Simulation summary

Calculations on Mn incorporated on the Ga sublattice adjacent to Ge incorporated on the Ga sublattice in wurtzite gallium nitride (#186) (charge +1, spin 2, about C1 symmetry, nucleus: Ga with 4 N at 1.93 to 1.98 Å, 3.18 Å from the atom with the most spin) with HSE06 (remark: the isotropic part lacks core polarization) yield a principal ⁶⁹Ga hyperfine value (smallest in size) of 16.2 MHz, a principal ⁶⁹Ga hyperfine value (middle in size) of 16.3 MHz and a principal ⁶⁹Ga hyperfine value (largest in size) of 19.0 MHz.